Si: silicon with 1 As added and 3 Si removed, in charge state −1, structure 7729cd
functional: PBEsol
energy relative to the initial configuration: -0.75 eV

HfO2: the (−111) surface of monoclinic HfO2 with 2 F and 2 H added, and 1 O removed, structure 44a485
functional: PBEsol
energy relative to the initial configuration: -2.65 eV

SiO2: α-quartz with 1 Al, 1 N and 1 H added, and 2 O and 1 Si removed, in charge state +2, structure 86d9e9
functional: r2SCAN
energy relative to the initial configuration: -0.50 eV

Cu: the Cu(100) surface with 1 O and 1 H added, structure 65b68d
functional: PBEsol
energy relative to the initial configuration: -0.94 eV

SiC: 4H-SiC with 3 C added and 1 Si removed, structure 309cf5
functional: PBEsol
energy relative to the initial configuration: -3.30 eV

α-Al$_2$O$_3$ after addition of 2 C, 1 O and 1 Si and removal of 3 Al (charge state +1, configuration 473867)
functional: PBEsol
energy relative to the initial configuration: -6.71 eV

defect complex in MgO obtained by removing 2 Mg and adding 2 B, 1 C and 1 O (q = +1, configuration 209149)
functional: r2SCAN
energy relative to the initial configuration: -3.68 eV

GaN: GaN with 2 C and 1 Si added, and 1 Ga and 1 N removed, in charge state +2, structure dee611
functional: PBEsol
energy relative to the initial configuration: -1.40 eV

AlN: AlN with 3 N, 1 Sc and 1 Si added, and 2 Al removed, in charge state +1, structure f298fe
functional: PBEsol
energy relative to the initial configuration: 0.02 eV